S3TlV (P6_3mc) / r²SCAN+rVV10 / volume per atom 22.0 A^3/atom
MgS2 (I4/mcm) / r²SCAN / net magnetic moment μ 0.00 μB per atom
monocalcium aluminate (CaAl2O4) (Fd-3m) / r²SCAN / net magnetic moment μ 0.00 μB per atom
NSbThZn (P4/nmm) / HSE06 / calculated band gap E_g 0.46 eV
Mo2S6Si (Aem2) / r²SCAN+rVV10 / formation energy -0.88 eV/atom
AsCoNi (P4/nmm), NM calculation / r²SCAN / bulk modulus 197 GPa
K5Na7O6 (C2) / r²SCAN / volume per atom 17.1 A^3/atom
Cl6LaY (P2_1/m) / r²SCAN / net magnetic moment μ 0.00 μB per atom
thallium(I) orthovanadate (Tl3VO4) (R3m) / PBE / net magnetic moment μ 0.00 μB per atom
tungsten digermanide (WGe2) (I4/mmm) / r²SCAN / volume per atom 15.1 A^3/atom
Cl4Cr2O2Zn (Cm) / r²SCAN (remark: the magnetic order is undecided) / site magnetic moment (max.) 2.44 Bohr magnetons / net magnetization 0.38 T / energetic preference for ferromagnetism over the lowest-lying alternative ordering 0.0 meV per magnetic atom
FeZn3 (Pm-3m) / r²SCAN / mass per unit volume 8.04 g/cm^3 / atomization energy per atom 2.29 eV/atom / DOS at E_F 0.347 per eV per atom
BiBrPt (F-43m) / r²SCAN+rVV10 / calculated band gap E_g 0.97 eV
Sb3Ti5Zn (P6_3/mcm) / PBEsol / formation energy -0.59 eV/atom
BiCoO4 (Imma) / r²SCAN+U / volume per atom 13.2 A^3/atom
CuO6ReSr2 (I4/m) / r²SCANh / net magnetic moment μ 0.00 μB per atom
Li12C2O5 (Pmmm) / r²SCAN / volume per atom 8.8 A^3/atom
Au2Gd (Imma) / r²SCAN / volume per atom 21.9 A^3/atom
CuMgScS3 (P63mc) / r²SCAN+rVV10 / formation energy -1.51 eV/atom
C4Ca (R-3m) / the learned potential PET-MAD, at its own relaxed structure and not DFT's / equilibrium volume V_0 from a machine-learned potential 15.32 A^3/atom / MLIP formation energy -0.025 eV/atom / ΔE above competing phases (ML potential) 67 meV/atom
MoSeS (P3m1) / optB86b-vdW / formation energy -0.81 eV/atom
CdIn2P3Rb (P6_3/mmc) / r²SCAN / formation energy -0.38 eV/atom
BaBi3Fe4O12 (Pm) / r²SCAN+U / formation energy -1.65 eV/atom
NbO4Tl (P2/c) / r²SCAN+rVV10 / formation energy -2.09 eV/atom